Simulation summary

compound & symmetry & case & theory & remark & result \\
\hline
ordered Ge$_{0.1}$Si$_{0.9}$ & R3m, #160 & uniaxial [0001] strain of +1.6%, laterally clamped & PBEsol & - & mean nearest-neighbor separation 2.371 Å; shortest Ge nearest-neighbour distance 2.385 Å; longest Ge bond length in the first coordination shell 2.427 Å \\
Gd2SeP & R-3m & +1.5% biaxial strain in the (0001) plane, other dimensions held & PBEsol & - & mean nearest-neighbor separation 2.852 Å; shortest Se nearest-neighbour distance 2.950 Å; longest Se bond length in the first coordination shell 2.950 Å \\
Mo$_2$SeTe$_7$W$_2$ & Pm, #6 & +6.75% shear, axes [010] and [001] & r2SCAN+rVV10 & - & mean nearest-neighbor separation 2.708 Å; shortest Se nearest-neighbour distance 2.629 Å; longest Se bond length in the first coordination shell 2.716 Å \\
NiV2O6 & - & sheet, +1.5% biaxial strain in its plane & PBEsol & - & mean nearest-neighbor separation 1.718 Å; geometric thickness (center to center of the outermost atoms) 6.013 Å; shortest O nearest-neighbour distance 1.639 Å; longest O bond length in the first coordination shell 1.790 Å \\
S$_2$Sn & - & 2D slab, biaxial strain ε$_∥$ = +1.5% & PBE & - & mean nearest-neighbor separation 2.613 Å; geometric thickness (center to center of the outermost atoms) 2.920 Å; shortest Sn nearest-neighbour distance 2.613 Å; longest Sn bond length in the first coordination shell 2.613 Å \\
CoNi & P6$_3$/mmc, #194 & lattice fixed to that of CoCu & r2SCAN & - & mean nearest-neighbor separation 2.475 Å; average distance from the Ni site to its 12 nearest neighbors 2.517 Å \\
Hf$_2$NbO$_8$Ti & P$\bar{4}$m2, #115 & lattice fixed to that of Hf$_2$GeTiO$_8$ & PBE & - & mean nearest-neighbor separation 1.991 Å; average distance from the Nb site to its 4 nearest neighbors 1.976 Å \\
ordered Sc$_{0.5}$Ga$_{0.5}$N & P3m1, #156 & +5.4% shear, axes [11$\bar{2}$0] and [0001] & PBEsol & - & mean nearest-neighbor separation 1.990 Å; shortest N nearest-neighbour distance 1.943 Å; longest N bond length in the first coordination shell 2.125 Å \\
Mo$_3$Se$_4$Te$_4$W & Imm2, #44 & (010)-plane biaxial strain: +2.25%, cell clamped out of plane & rVV10 & - & mean nearest-neighbor separation 2.652 Å; shortest W nearest-neighbour distance 2.603 Å; longest W bond length in the first coordination shell 2.785 Å \\
scheelite-type IKO$_4$ & - & - & PBEsol & doubtful & mean nearest-neighbor separation 1.980 Å; average distance from the I site to its 4 nearest neighbors 1.822 Å \\
FeNi & P4/mmm, #123 & lattice fixed to that of FePd & PBE & - & mean nearest-neighbor separation 2.687 Å; average distance from the Ni site to its 12 nearest neighbors 2.695 Å \\
S$_3$W & Pm$\bar{3}$m, #221 & (111)-plane biaxial strain: +2.4%, cell clamped out of plane & r2SCAN & - & mean nearest-neighbor separation 2.371 Å; shortest W nearest-neighbour distance 2.371 Å; longest W bond length in the first coordination shell 2.371 Å \\